Task: estimate the r²SCAN result for Co substituting for Cr in Cr2B (I4/mcm) (1 in 16).
Answer: lattice parameter a 5.103 Å, c 4.225 Å, ⟨d$_{NN}$⟩ (dopant site, 15-fold coordination) 2.497 Å and volume change per atom -0.674 %

Task: estimate the r²SCAN result for Hf substituting for W (site 2 of 2) in W4Mo3C7 (P-6m2) (25% Hf).
Answer: lattice parameter a 2.943 Å, c 19.93 Å, ⟨d$_{NN}$⟩ (dopant site, 6-fold coordination) 2.323 Å and volume change per atom 2.828 %